First-principles data

Al5C3N (P6_3/mmc), +2% uniaxial strain along [0001], other dimensions held / PBE+D3 / conduction-band effective mass: 0.35 m_e
layered LiTiO2 (R-3m), -0.8% uniaxial strain along [1-100] / PET-MAD-S 1.6 (machine-learned potential) / atomic volume: 8.9 Å3/atom
In8Te3Se3S2 (P3m1) / PBE+D3(BJ) / lattice parameter along the a axis: 4.109 Å / cell length c: 33.70 Å / density: 5.399 g/cc / average distance from each atom to its closest neighbor: 2.701 Å / minimum first-shell coordination distance d_min of Se: 2.675 Å / longest Se bond length in the first coordination shell: 2.680 Å
VCoP (Pnma) / DFT-PBE / lattice parameter along the a axis: 5.857 Å / b: 3.507 Å / cell length c: 6.684 Å